Simulation summary

crystal, symmetry, system, functional, result
VCr7, I4/mmm, at 4 GPa, DFT (r2SCAN), ΔV/V -1.444 %
Co2Ag3Cu3, "Amm2, #38", [010]–[001] shear strain: +4.5%, DFT-PBEsol, net magnetic moment μ 0.39 μB/atom